First-principles data

Calculations on the recoil ejection of WH from the surface of initially adsorbate-free W(110) slab with H added at an areal density of 14.2 nm⁻² (kick along the outward normal to the entire WH group with the ligands it shares with neighbours, 10 W–W, 2 W–H and 2 H–W surface bonds, W 1.10 Å beneath the top atom, cell area 0.85 nm², 0 K) with r2SCAN molecular dynamics (remark: not checked against measurements) yield an outward kinetic energy left to the W once it has escaped (estimated after a recoil of 11.74 eV) of 0.55 eV and an outward kinetic energy left to the W once it has escaped (estimated after a recoil of 14.98 eV) of 4.28 eV.